Calculated properties

GGA-PBE gives the (10-10) facet of silicon carbide (SiC) [P6_3/mmc] (t_film = 7.5 Å) an electronic density of states near the Fermi level (within about 0.2 eV) of 0.428 states/eV per atom.
LDA predicts that GePbCSn [P3m1] has an electronic density of states near the Fermi level (within about 0.2 eV) of 0.253 states/eV per atom and a Fermi-surface average of vF of 3.870 10⁵ m/s.